Hf3 S5 Se3 Ti1 [Cm, #8], nanosheet, N = 2 layers; rVV10; ⟨d$_{NN}$⟩: 2.538 Å; thickness excluding van der Waals radii: 9.092 Å; average spacing between neighboring layers: 5.985 Å
Au2 Nb3 [I4/mmm, #139]; HSE06 hybrid DFT (remark: doubtful: it includes the strain energy of another functional's geometry); ΔH$_{f}$: -0.19 eV atom⁻¹
CuZn3Ga [Cmcm]; HSE06 hybrid DFT; computed electronic band gap: 0.00 eV
TaIrCo4 [F-43m], neutral Ir vacancy, 24-atom cell; r2SCAN meta-GGA; density of states within about 0.4 eV of the Fermi energy: 0.943 states/eV per atom; degree of spin polarisation around E$_{F}$: -53.94 %; net μ$_{spin}$ per cell: 26.2 μB; highest spin moment of any atom: 1.815 μB
Pt2 Rh1 Ru3 [P3m1, #156], (11-20) slab, 4.1-Å-thick slab; HSE03 (remark: doubtful: it includes the strain energy of another functional's geometry); surface energy γ: 2.72 J m-2
Ag2 Si1 Te3 [Cmc2$_{1}$, #36]; GGA-PBEsol; electron effective mass: 0.07 m_e
Cr2MnZnF8 [C2/m]; GGA-PBEsol (remark: not the ground state; doubtful); harmonic mean of the directional hole effective masses: 4.837 m_e
Ag2 Hf1 Rb2 S4 [C222, #21], antimony on the hafnium site (Sb$_{\mathrm{Hf}}$), 1-in-4 replacement; r2SCAN meta-GGA (remark: doubtful); computed largest spacing between adjacent energy levels near the Fermi level: 1.180 eV
Cu2 Hf1 S2 Se1 [P2$_{1}$/m, #11]; GGA-PBEsol; onset of the high-absorption region (α ≥ 10/μm): 1.778 eV; reflectance at 589 nm: 40.71 %; n at 589 nm: 4.019; imaginary part of the refractive index at 589 nm: 1.387; n at 193 nm: 2.050; imaginary part of the refractive index at 193 nm: 1.679
YSeF [P-6m2], As substituting for Se, 12.5% As; r2SCAN meta-GGA; unit-cell edge length a: 3.963 Å; c-axis lattice parameter: 4.049 Å; average distance from the dopant site to its 12 nearest neighbors: 3.070 Å; volumetric strain based on volume per atom: 0.488 %
Au1 Cu2 Zn1 [P4/mmm, #123]; GGA-PBEsol; density of states within about 0.4 eV of the Fermi energy: 0.307 states/eV per atom
tau-MnAl [P4/mmm]; r2SCAN meta-GGA; density of states within about 0.4 eV of the Fermi energy: 0.522 states/eV per atom; degree of spin polarisation around E$_{F}$: -40.67 %; highest spin moment of any atom: 2.853 μB [measured: MnAl (τ, P4/mmm): ordered moment 1.94 μB (for Mn)]
Nb2Cr3Si [R-3m], neutral Cr-on-Nb antisite, 24-atom cell, from the pure elements; GGA-PBEsol; energy of formation: 1.36 eV
Mn2 Zn5 [C2/c, #15], (100) slab, 11.7-Å-thick slab; GGA-PBEsol (remark: not the ground state); net spin moment: 0.80 μB/atom
In3 La12 Mg1 [P4/mmm, #123], neutral vacancy on the lanthanum sublattice (V$_{\mathrm{La}}$) (site 1 of 5), vs. pure elements, 32 atoms/cell; PET-MAD-S 1.6 (machine-learned potential); energy of formation: 0.46 eV
Rb2YScS4, (11-20) film, about 8 Å thick, with Cs for the outermost Rb; GGA-PBEsol; conduction band minimum below the vacuum level: 2.15 eV